Calculated properties

gaseous pyrimidine
functional: CCSD(T)//ωB97X-D3(BJ)
vertical IE: 9.80 eV

gaseous BBrI2, name: bromodiiodoborane
functional: B2GP-PLYP-D3(BJ)//ωB97X-D3(BJ)
vertical IE: 9.34 eV

gaseous WO2Me, name: methyldioxotungsten
functional: CCSD(T)//ωB97X-D3(BJ)
remark: not checked against measurements
vertical IE: 8.98 eV
IP_ad: 8.51 eV
VEA: 1.74 eV
adiabatic electron affinity (AEA): 2.00 eV
first VDE of the corresponding monoanion: 2.20 eV

gaseous HNEtMe, name: ethylmethylamine
functional: ωB97M-V//ωB97X-D3(BJ)
vertical IE: 8.80 eV
IP_ad: 8.05 eV

gaseous RuCl2(NH2), name: amidodichlororuthenium
functional: r²SCAN-D4//ωB97X-D3(BJ)
remark: not checked against measurements
vertical IE: 8.32 eV
IP_ad: 8.24 eV
VEA: 1.68 eV
adiabatic electron affinity (AEA): 2.35 eV
first VDE of the corresponding monoanion: 2.55 eV

gaseous RhHF2, name: difluorohydridorhodium
functional: B2GP-PLYP-D3(BJ)//ωB97X-D3(BJ)
remark: not checked against measurements
vertical IE: 10.78 eV
IP_ad: 10.61 eV
VEA: 2.75 eV
adiabatic electron affinity (AEA): 3.00 eV
first VDE of the corresponding monoanion: 3.30 eV

gaseous AlMe(SiMe3), name: methyl(trimethylsilyl)aluminium
functional: r²SCAN-D4//ωB97X-D3(BJ)
remark: not checked against measurements
vertical IE: 6.53 eV
IP_ad: 5.77 eV
VEA: 0.62 eV
adiabatic electron affinity (AEA): 0.90 eV
first VDE of the corresponding monoanion: 1.22 eV

gaseous ScCp3, name: tris(cyclopentadienyl)scandium
functional: ωB97M-V//ωB97X-D3(BJ)
remark: not checked against measurements
vertical IE: 6.96 eV
IP_ad: 6.81 eV
VEA: 0.35 eV
adiabatic electron affinity (AEA): 0.66 eV
first VDE of the corresponding monoanion: 0.67 eV

gaseous HfOF2, name: difluorooxohafnium
functional: B2GP-PLYP-D3(BJ)//ωB97X-D3(BJ)
remark: not checked against measurements
vertical IE: 11.22 eV
IP_ad: 10.38 eV
VEA: 1.85 eV
adiabatic electron affinity (AEA): 1.94 eV
first VDE of the corresponding monoanion: 2.03 eV

gaseous HfH2Cl, name: chlorodihydridohafnium
functional: r²SCAN-D4//ωB97X-D3(BJ)
remark: not checked against measurements
vertical IE: 8.06 eV
IP_ad: 7.46 eV
VEA: 0.78 eV
adiabatic electron affinity (AEA): 0.79 eV
first VDE of the corresponding monoanion: 1.15 eV

gaseous IrI2, name: iridium diiodide
functional: PBE0-D3(BJ)//ωB97X-D3(BJ)
remark: not checked against measurements
vertical IE: 8.85 eV
adiabatic electron affinity (AEA): 3.16 eV

gaseous InMe2(NEt2), name: (diethylamido)dimethylindium
functional: ωB97M-V//ωB97X-D3(BJ)
remark: not checked against measurements
vertical IE: 7.33 eV
IP_ad: 6.74 eV
adiabatic electron affinity (AEA): 0.32 eV
first VDE of the corresponding monoanion: 1.11 eV

gaseous FeH, name: iron monohydride
functional: PBE0-D3(BJ)//ωB97X-D3(BJ)
remark: not checked against measurements
vertical IE: 7.46 eV
IP_ad: 7.47 eV
VEA: 0.76 eV
adiabatic electron affinity (AEA): 0.82 eV
first VDE of the corresponding monoanion: 0.88 eV

gaseous GeFI2, name: fluorodiiodogermyl radical
functional: CCSD(T)//ωB97X-D3(BJ)
remark: not checked against measurements
vertical IE: 8.74 eV
IP_ad: 8.00 eV
adiabatic electron affinity (AEA): 3.78 eV

gaseous Si(NEt2), name: (diethylamido)silicon
functional: CCSD(T)//ωB97X-D3(BJ)
remark: not checked against measurements
vertical IE: 6.32 eV
IP_ad: 6.11 eV

gaseous NbO(OH), name: hydroxooxoniobium
functional: r²SCAN-D4//ωB97X-D3(BJ)
remark: not checked against measurements
vertical IE: 7.47 eV
IP_ad: 7.32 eV
VEA: 0.80 eV